Computed values

Sr2AsI (R-3m), +1.5% uniaxial deformation along [1-100] by r2SCAN -> lowest optical phonon frequency at Γ (imaginary shown as negative) 55.23 cm^-1
BiSrBS4 (C2/m) by MACE-MPA-0 (machine-learned potential) -> lowest optical phonon frequency at Γ (imaginary shown as negative) 25.51 cm^-1
Sb3O4Br (P4/mmm) by PBEsol (remark: doubtful: two programs disagree under PBEsol) -> lowest optical phonon frequency at Γ (imaginary shown as negative) 53.41 cm^-1
SiPtO4 (P2/m) by AM05 -> lowest optical phonon frequency at Γ (imaginary shown as negative) 144.4 cm^-1
platinum diantimonide (Fm-3m) by rev-vdW-DF2 -> lowest optical phonon frequency at Γ (imaginary shown as negative) 107.9 cm^-1
V3Ir5 (Amm2) by r2SCAN -> lowest optical phonon frequency at Γ (imaginary shown as negative) 93.81 cm^-1
Ni4TeS3 (Pm), lattice fixed to that of Be4TeS3 by rVV10 -> lowest optical phonon frequency at Γ (imaginary shown as negative) 70.89 cm^-1
Cd2RaSb2 (P-3m1), at 4 GPa by HSE06 -> lowest optical phonon frequency at Γ (imaginary shown as negative) 44.88 cm^-1